formula & symmetry & case & theory & remark & result & lab value \\
\hline
Fe2CoNi & P4mm & -0.75% uniaxial strain along [100] & PBEsol & - & D(E) averaged from about 0.4 eV below to about 0.4 eV above EF 1.099 states/eV per atom; spin polarization near the Fermi level -24.38 %; largest local magnetic moment (spin contribution) 2.550 μB; axial stress under uniaxial loading (tensile positive) -1.381 GPa & - \\
Mo3NbTe8 & #187 & - & PBE+SOC & - & D(E) averaged from about 0.4 eV below to about 0.4 eV above EF 0.275 states/eV per atom & - \\
cattierite (cobalt disulphide) & - & - & r²SCAN & - & D(E) averaged from about 0.4 eV below to about 0.4 eV above EF 0.321 states/eV per atom; spin polarization near the Fermi level 99.97 %; largest local magnetic moment (spin contribution) 1.049 μB & ordered moment = 0.9 μB (pyrite type, for Co, neutron diffraction and NMR) \\
Ta4CN & #149 & - & PW91 & - & D(E) averaged from about 0.4 eV below to about 0.4 eV above EF 0.322 states/eV per atom & - \\
NbW2RuO8 & #65 & +1.5% uniaxial strain along [001] & PBEsol & doubtful & D(E) averaged from about 0.4 eV below to about 0.4 eV above EF 0.325 states/eV per atom & - \\
Ta2MoReS8 & Cm & -1.2% biaxial strain in the (100) plane & PBEsol & doubtful & D(E) averaged from about 0.4 eV below to about 0.4 eV above EF 0.246 states/eV per atom & - \\
Fe2RbO6 & #227 & - & PBEsol & - & D(E) averaged from about 0.4 eV below to about 0.4 eV above EF 0.455 states/eV per atom; spin polarization near the Fermi level -23.08 %; largest local magnetic moment (spin contribution) 2.067 μB & - \\
Ga3Te2S & #164 & P-3m1 order with 33% unlike pairs & SCAN & - & D(E) averaged from about 0.4 eV below to about 0.4 eV above EF 0.395 states/eV per atom & - \\